{"compound": "Y2Rh5InGa2", "space_group": "P4/mbm", "method": "DFT-r2SCAN", "5p orbital population per In atom (occupied states)": 2.1, "normalized first moment of the occupied In 5p projected density of states about EF [eV]": -2.77, "4s orbital population per Ga atom (occupied states)": 1.1, "normalized first moment of the occupied Ga 4s projected density of states about EF [eV]": -7.39, "4p orbital population per Ga atom (occupied states)": 2.1, "normalized first moment of the occupied Ga 4p projected density of states about EF [eV]": -3.31}